Simulation summary

Task: estimate the LDA result for cubic ordered Ti0.5Zr0.5Zn [Fm-3m] (in the unit cell of HfZrZn2).
Answer: N(E) within ~0.2 eV of E_F 0.441 states/eV per atom

Task: estimate the HISS result for tetragonal ScZrN2 [P4/mmm] (uniaxial [110] strain of -1.5%).
Answer: N(E) within ~0.2 eV of E_F 0.173 states/eV per atom, Fermi velocity averaged over the Fermi surface 11.02 10⁵ m/s, E(ε) − E(0) 4.071 meV atom⁻¹ and uniaxial tensile stress (negative in compression) -8.008 GPa

Task: estimate the r2SCAN result for tetragonal LaTiNiAs2 [I-4m2] (in the unit cell of SrTiNiAs2).
Answer: N(E) within ~0.2 eV of E_F 0.978 states/eV per atom

Q: What does LDA give for trigonal Ti2SnS5Se [P3m1]?
A: The N(E) within ~0.2 eV of E_F is 0.148 states/eV per atom.